Calculated properties

cubic perovskite caesium magnesium fluoride, under uniaxial strain of +1.5% in the [111] direction; DFT-PBE; hole effective mass (harmonic mean over directions) 1.447 m_0; total energy per atom referenced to zero strain 1.158 meV/atom; uniaxial stress (tension positive) 1.595 GPa
AuLi5Cl6 (R3), under uniaxial strain of -1.2% in the [0001] direction; DFT-PBE (remark: doubtful); hole effective mass (harmonic mean over directions) 2.594 m_0
Al8P7As (R3m), -1.5% (0001) biaxial strain; DFT-PBE; hole effective mass (harmonic mean over directions) 0.395 m_0; total energy per atom referenced to zero strain 5.588 meV/atom; mean in-plane stress (negative in compression) -2.825 GPa
thortveitite-type indium digermanate (C2/m), under uniaxial strain of +1.2% in the [001] direction; DFT-PBEsol; hole effective mass (harmonic mean over directions) 1.271 m_0; total energy per atom referenced to zero strain 0.775 meV/atom; uniaxial stress (tension positive) 1.610 GPa
MgCd2HgSe4 (Cm); GLLB-SC; hole effective mass (harmonic mean over directions) 0.290 m_0
mercury gallium sulfide (HgGa2S4) (Ama2); rSCAN; hole effective mass (harmonic mean over directions) 0.480 m_0
CdZn2Te3 (P3m1), +2% uniaxial strain along [1-100]; PBEsol+D3; hole effective mass (harmonic mean over directions) 0.151 m_0
AlB7N8 (Imm2), P = 8 GPa; GFN1-xTB (tight binding); hole effective mass (harmonic mean over directions) 1.512 m_0
InGaSe2, 2D sheet; PW91; hole effective mass (harmonic mean over directions) 3.349 m_0
LaScAl2O6 (P-3m1); DFT-r2SCAN; hole effective mass (harmonic mean over directions) 1.740 m_0
Ga3AlO6 (Cm), under uniaxial strain of -1.5% in the [001] direction; DFT-PBE (remark: doubtful); hole effective mass (harmonic mean over directions) 4.252 m_0
Y3ScO6 (P3m1), same cell size and shape as La3ScO6; DFT-PBEsol (remark: doubtful); hole effective mass (harmonic mean over directions) 1.168 m_0
SiGeN2O (P2_1), +2% (100) biaxial strain; GLLB-SC (remark: doubtful); hole effective mass (harmonic mean over directions) 7.673 m_0
ferroelectric LiNbO3 (R3c), +1% uniaxial strain along [1-100]; DFT-PBE (remark: doubtful); hole effective mass (harmonic mean over directions) 2.090 m_0
Li2Si2O5 (Ccc2); WC (remark: doubtful); hole effective mass (harmonic mean over directions) 3.654 m_0
W2Se3Te (Pmn2_1); DFT (LDA); hole effective mass (harmonic mean over directions) 0.917 m_0
ZrSiC2 (Cm), P = 1.5 GPa; optB86b-vdW; hole effective mass (harmonic mean over directions) 1.609 m_0
MgZn7O8 (Pm), under uniaxial strain of +0.8% in the [010] direction; r2SCAN+D3(BJ); hole effective mass (harmonic mean over directions) 0.669 m_0
Zn2SnSiO6 (R3); DFT-PBE (remark: doubtful); hole effective mass (harmonic mean over directions) 2.103 m_0
Sc2AlN3 (Immm), +0.5% biaxial strain in the (001) plane; DFT-PBE; hole effective mass (harmonic mean over directions) 0.409 m_0
AgH4YO4 (P2/m); DFT (LDA) (remark: doubtful); hole effective mass (harmonic mean over directions) 2.254 m_0
BaSrZr2O6 (I-42m); DFT-PBEsol (remark: doubtful); hole effective mass (harmonic mean over directions) 2.770 m_0
KBiAlTaO6 (P4mm); DFT-PBE (remark: doubtful); hole effective mass (harmonic mean over directions) 1.488 m_0
Al3PAsSb (P3m1); DFT-r2SCAN; hole effective mass (harmonic mean over directions) 0.266 m_0; polycrystalline shear modulus in the Voigt-Reuss-Hill approximation 41.54 GPa; Young's modulus (Voigt–Reuss–Hill average) 104.3 GPa; C11 132.5 GPa; C12 42.11 GPa